Crystal & Space group & Case & Method & Result \\
\hline
La4O4Se3 & Amm2 & - & r²SCAN & electron DOS mass m$_{de}$ 0.79 mₑ; N$_c$ at 300 K 1.8e+19 per cm³; energy separation to the next conduction band 1.06 eV; effective mass of a hole (m*$_h$) 0.46 mₑ; density-of-states mass m$_d$* for holes 3.8 mₑ; 300 K effective density of valence-band states N$_V$ 1.8e+20 per cm³ \\
Al$_3$CuPd$_2$Zr$_3$ & No. 189 & - & r²SCAN & intraband plasma frequency 2.64 eV; √⟨v_F²⟩ 3.01 ×10⁵ m/s; ρ·λ 22.7 ×10⁻¹⁶ Ω m²; lowest free-carrier plasma energy 1.86 eV; maximum Drude plasma frequency 3.75 eV; product of resistivity and electron mean free path along the most favourable axis 12.5 ×10⁻¹⁶ Ω m² \\
PdBiAgF$_6$ & No. 102 & - & r²SCAN & m$_h$* (ab plane) 16 mₑ; m*$_h$,∥c 5.5 mₑ \\
Zn$_4$Ag$_2$Mg & No. 8 & - & r²SCAN & partial DOS of Ag 4d states at E$_F$ per eV and Ag atom 0.033; partial DOS of Zn 3d states at E$_F$ per eV and Zn atom 0.004 \\
Cs2BaCeSe4 & P2/m & - & r2SCAN+rVV10 & E above hull 30 meV atom⁻¹; cohesive energy (E$_{coh}$) 4.25 eV per atom; calculated density 4.85 g/cm³ \\
NpPO4 & P21/c & - & r2SCAN+U & Bader volume averaged over Np sites 17.9 Å³; Bader volume averaged over P sites 2.7 Å³; Bader volume averaged over O sites 13.7 Å³ \\
In$_2$HgNa$_2$Cl$_6$ & No. 12 & - & r2SCAN+rVV10 & principal EFG component V$_{zz}$ at the Na site -0.61 ×10²¹ V/m²; sodium electric field gradient (EFG) asymmetry parameter 0.58; Na NQCC (absolute value) 1.52 MHz; maximum sodium nuclear quadrupole resonance (NQR) frequency 0.803 MHz; principal EFG component V$_{zz}$ at the In site -16.6 ×10²¹ V/m²; indium electric field gradient (EFG) asymmetry parameter 0.05 \\
MgCa$_5$ & No. 65 & - & r²SCAN & resistivity–mean free path product along the worst axis 19.3 ×10⁻¹⁶ Ω m² \\
CuLa$_2$PN & No. 11 & - & r²SCAN & V/N 20.1 Å³/atom \\
SnO2 & Pnma & - & r²SCAN & energy spacing of the two uppermost valence bands 0.00 eV \\
PbKCl$_3$ & No. 63 & - & r2SCAN+rVV10 & Bader volume averaged over K sites 21.1 Å³; Bader volume averaged over Pb sites 24.0 Å³; Bader volume averaged over Cl sites 34.2 Å³ \\
SrBa$_2$SiO & No. 123 & - & r2SCAN+rVV10 & percentage of solar radiation absorbed by an opaque slab 63 %; daylight transmittance of a 10 nm film 40 %; hyperbolic bandwidth 0.00 eV; average interband dielectric loss factor ε″ over the 800–2500 nm band 11 \\
Y3MgZn2 & P4/mmm & - & r²SCAN & ħω_p (intraband, unscreened) 3.05 eV; minimum unscreened plasma energy over polarizations 2.99 eV; lowest plasmon energy 12.30 eV; localized surface plasmon resonance quality factor −ε$_1$/ε$_2$ at 633 nm 0.11; percentage of solar radiation absorbed by an opaque slab 44 %; daylight transmittance of a 10 nm film 27 % \\
La3PuO8 & Cmcm & - & r2SCAN shifted to the HSE06 gap & index of refraction for a-polarized light (589 nm) 2.34; refractive index along the b axis at 589 nm 2.33; n$_c$(589 nm) 2.36 \\
GaPO$_2$S$_2$ & No. 5 & - & r²SCAN & C44 26.4 GPa; C55 23.5 GPa; C66 33.2 GPa; C15 -4.0 GPa; C25 -0.6 GPa; C35 -6.7 GPa \\
Cu$_5$Bi$_2$B$_4$O$_{14}$ & No. 2 & - & r2SCAN+U & number of electrons in occupied 2p states per B atom 1.1; B 2p-band center vs. VBM (occupied states) -5.23 eV; number of electrons in occupied 2p states per O atom 5.0; O 2p-band center vs. VBM (occupied states) -3.43 eV \\
Cs3Bi3SnS8 & R-3m & - & r2SCAN+rVV10 & E above hull 34 meV atom⁻¹; cohesive energy (E$_{coh}$) 3.38 eV per atom; calculated density 4.99 g/cm³; DFT+SOC formation energy -0.776 eV per atom \\
Zn$_2$Ag$_3$Ca & No. 194 & - & r²SCAN & formation energy per atom -0.17 eV per atom \\
scheelite-type scandium vanadate & No. 88 & - & r²SCAN & V NQCC (absolute value) 8.37 MHz; maximum vanadium nuclear quadrupole resonance (NQR) frequency 1.79 MHz; principal EFG component V$_{zz}$ at the O site 3.18 ×10²¹ V/m²; oxygen electric field gradient (EFG) asymmetry parameter 0.73; O NQCC (absolute value) 1.97 MHz; maximum oxygen nuclear quadrupole resonance (NQR) frequency 0.545 MHz \\
Ga$_4$AgMg$_3$ & No. 71 & - & r²SCAN & number of electrons in occupied 4d states per Ag atom 9.8; Ag 4d-band center vs. E$_F$ (occupied states) -5.40 eV; number of electrons in occupied 4s states per Ga atom 1.4; Ga 4s-band center vs. E$_F$ (occupied states) -6.24 eV; number of electrons in occupied 4p states per Ga atom 2.7; Ga 4p-band center vs. E$_F$ (occupied states) -3.15 eV \\
ZrEuRbF$_7$ & No. 63 & - & r²SCAN & number of electrons in occupied 4d states per Zr atom 1.5; Zr 4d-band center vs. VBM (occupied states) -9.10 eV; number of electrons in occupied 2p states per F atom 5.6; F 2p-band center vs. VBM (occupied states) -8.00 eV \\
MgPb$_3$Cl$_8$ & No. 166 & - & r2SCAN+rVV10 & energy spacing of the two uppermost valence bands 0.02 eV \\
Rb2BrClF8 & Immm & - & r²SCAN & first-neighbor distance r(Cl–F) 1.82 Å; first-neighbor distance r(Br–F) 1.90 Å; first-neighbor distance r(Rb–F) 2.87 Å \\
Ca3MgNb2O9 & P21/c & - & r²SCAN & formation energy per atom -3.22 eV per atom \\
LaMgAgZn & F-43m & - & r²SCAN & real dielectric function ε$_1$(633 nm) -10; optical dielectric constant (imaginary part, 633 nm) 16 \\
BaSrBiSbO6 & P-1 & - & r2SCAN shifted to the HSE06 gap & E$_{onset}$ (direct absorption, α = 1/μm) 3.88 eV; calculated offset of the absorption onset above the band gap 0.97 eV; E$_{onset}$ (direct absorption, α = 10/μm) 3.99 eV; direct-transition absorption coefficient α(589 nm) 0.00 per μm; maximum theoretical PV efficiency for a 0.5-micrometer-thick absorber (direct absorption only) 0.1 % \\
GaFr$_2$F$_5$ & No. 123 & - & r2SCAN with spin–orbit coupling & valence-band spin splitting 0.00 meV; linear spin-splitting coefficient for holes 0.00 eV Å; spin splitting of the conduction band 0.00 meV; linear spin-splitting coefficient of the conduction band 0.00 eV Å \\
RuZnSi4 & I4/mcm & 99Ru Mössbauer resonance & r²SCAN & Ru isomer shift relative to Ru metal -0.26 mm/s; Mössbauer quadrupole coupling of ruthenium 0.08 mm/s; principal EFG component V$_{zz}$ at the Ru site 1.08 ×10²¹ V/m²; ruthenium electric field gradient (EFG) asymmetry parameter 0.00 \\
C10H18AgN3O6 & P-1 & - & r2SCAN+rVV10 & number of electrons in occupied 2p states per N atom 3.3; N 2p-band center vs. VBM (occupied states) -6.19 eV; number of electrons in occupied 1s states per H atom 0.5; H 1s-band center vs. VBM (occupied states) -6.22 eV \\
AgK$_2$Sb & No. 63 & - & r2SCAN+rVV10 & bulk modulus B$_0$ 21 GPa \\
Y2PdZn & P4/mmm & - & r²SCAN & V/N 22.0 Å³/atom \\
NiMn$_4$Hf$_5$ & No. 123 & - & r²SCAN & formation energy per atom -0.10 eV per atom \\